Calculated properties

Crystal & Symmetry & Case & Theory & Density of states within about 0.4 eV of the Fermi level [states/eV per atom] \\
\hline
Ge₂PbC₃ & P3m1, No. 156 & B-on-Ge substitution (site 2 of 2), 1 in 8 & r²SCAN & 0.083 \\
Hf2Zr2C3 & R3m & neutral Hf vacancy (site 1 of 2), 28-atom cell & WC & 0.519 \\
W₂MoGeSi₅ & Cm, No. 8 & - & r²SCAN+SOC & 0.112 \\
thiospinel nickel cobalt sulphide & - & As-on-S substitution, 6.25% As & r²SCAN & 0.517 \\